Simulation summary

a-SiO2 (4.1 OH/nm²), reaction O-H* + Hf(MeCp)2Me(OMe) → O-Hf(MeCp)2Me* + MeOH (Hf(MeCp)2Me(OMe) = methoxo(methyl)bis(methylcyclopentadienyl)hafnium) at a full inhibitor layer of bis(dimethylamino)dimethylsilane (bound by SiMe2(NMe2)2 + H* → SiC4H12N* + C2H7N; 2.1 per nm²), less one molecule per cell,, 1.45 nm² periodic slab model; rev-vdW-DF2//r2SCAN+rVV10 (remark: not checked against measurements; one patch of a glass that a learned potential made; the reference layer relaxed to a lower form; the slab has a lower form); TS energy relative to separated reactants: 0.00 eV; activation energy Ea referenced to the adsorbed state: 0.85 eV; shift of the transition-state energy by the inhibitor, inhibited less uninhibited surface, each at its best site: 0.73 eV; energy of the adsorbed products relative to the separated reactants: -0.20 eV; reaction energy to the fully separated products, referenced to the separated reactants: -0.20 eV